Computed values

| Compound | Space group | Case | Theory | Mean separation ⟨d⟩ between molybdenum and its 8 closest neighbors [Å] |
|---|---|---|---|---|
| MoWBC2 | Pmm2, No. 25 | 2 + 2 superlattice | DFT-r2SCAN | 2.315 |
| NbMo5 | C2/m, No. 12 | - | DFT-r2SCAN | 2.745 |